transition-state theory on optB88-vdW//r²SCAN+rVV10 predicts that bis(ethylcyclopentadienyl)ruthenium adsorbed on a full inhibitor layer of 3-hexyne (bound by hexyne + H* → C6H11*; 3.1 per nm²), less one molecule per cell, on O-terminated TiN(111) with 1 ML O on the sites of the next N layer and H on 1/3 of the O atoms (slab cell with a surface area of 1.62 nm²) (remark: not checked against measurements; with estimated vibrations) has a base-10 logarithm of the rate constant for desorption of the intact molecule in s⁻¹ at 150 °C of 10.6, a base-10 logarithm of the rate constant for desorption of the intact molecule in s⁻¹ at 250 °C of 12.1 and a base-10 logarithm of the rate constant for desorption of the intact molecule in s⁻¹ at 350 °C of 13.1.
transition-state theory on HSE06-D3(BJ)//r²SCAN+rVV10 gives diethylzinc adsorbed on a full inhibitor layer of aniline (bound by aniline + OH* → C6H6N* + H2O; 4.2 per nm²), less one molecule per cell, on amorphous HfO<sub>2</sub> with 6.7 OH per 100 Å² of surface (slab cell with a surface area of 1.19 nm²) (remark: not checked against measurements; one patch of a glass that a learned potential made; with estimated vibrations) an E<sub>a</sub>(molecular desorption, 250 °C) in the Arrhenius rate law of 0.69 eV, a base-10 logarithm of the rate constant for desorption of the intact molecule in s⁻¹ at 150 °C of 8.8, a base-10 logarithm of the rate constant for desorption of the intact molecule in s⁻¹ at 250 °C of 10.4 and a base-10 logarithm of the rate constant for desorption of the intact molecule in s⁻¹ at 350 °C of 11.4.
optB88-vdW//r²SCAN+rVV10 gives the reaction O-H* + Ru(acac)2(CO)2 → O-Ru(acac)(CO)2* + Hacac (Ru(acac)2(CO)2 = bis(acetylacetonato)dicarbonylruthenium) at a full inhibitor layer of bis(dimethylamino)dimethylsilane (bound by SiMe2(NMe2)2 + H* → SiC4H12N* + C2H7N; 2.1 per nm²) on amorphous SiO<sub>2</sub> with 4.1 OH per 100 Å² of surface (slab cell with a surface area of 1.45 nm²) (remark: not checked against measurements; one patch of a glass that a learned potential made; the slab has a lower form; the top may be a constrained point on the way into the layer) an E<sub>TS</sub> relative to the separated reactants of 0.90 eV and a TS energy on the inhibited surface relative to that on the uninhibited surface, each at its best site of 1.42 eV.
optB88-vdW//r²SCAN+rVV10 gives the reaction [C9H22NO3Si]* + Ru(tmm)(CO)3 → [C9H22NO3Si]Ru(tmm)(CO)2* + CO (Ru(tmm)(CO)3 = tricarbonyl(trimethylenemethane)ruthenium) at a full inhibitor layer of (3-aminopropyl)triethoxysilane (bound by APTES → SiC9H22NO3* + ½ H2; 1.3 per nm²) on bare Ru(0001) (1.57 nm² cell) (remark: not checked against measurements; from a constrained structure, not a true saddle) an E<sub>TS</sub> relative to the separated reactants of 1.62 eV and an activation energy from the adsorbed state of 2.36 eV.
transition-state theory on optB88-vdW//r²SCAN+rVV10 gives the reaction [C3H7O]* + HfCp(NMe2)3 → NMe2* + [C3H7O]Hf(C5H5)(NMe2)2 (HfCp(NMe2)3 = (cyclopentadienyl)tris(dimethylamido)hafnium) at a full inhibitor layer of isopropanol (bound by iPrOH → C3H7O* + ½ H2; 3.4 per nm²) on bare (111) face of copper (1.48 nm² supercell, gas pressure 10 Pa) (remark: not checked against measurements; an unconfirmed saddle; with estimated vibrations) a log10 of the net rate per site in s⁻¹ at 150 °C, ignoring competing reactions of -13.9, a log10 of the net rate per site in s⁻¹ at 250 °C, ignoring competing reactions of -11.8 and a log10 of the net rate per site in s⁻¹ at 350 °C, ignoring competing reactions of -10.3.
optB88-vdW//r²SCAN+rVV10 gives the reaction Hf(NO3)4 → HfN4O12* (with its ring open) at a full inhibitor layer of butanethiol (bound by BuSH → C4H9S* + ½ H2; 6.1 per nm²) on bare (110) face of tungsten (slab cell with a surface area of 1.48 nm²) (remark: not checked against measurements; other bonds change too; the inhibitors move aside, over an unknown barrier) a reaction energy from the separated reactants to the adsorbed products of -5.46 eV.